| Formula | Symmetry | Functional | Modulus of rigidity (G) [GPa] | Modulus of elasticity in tension [GPa] |
|---|---|---|---|---|
| Bi2ZnTiO6 | P1 | r2SCAN+D4 | 31 | 75 |
| ReCo2Ir | Cmcm, orthorhombic | r²SCAN | 149 | 383 |